At the HSE06 level, AgH3Pd (P6_3/mmc, #194) shows a volume of 10.0 Å³ per atom.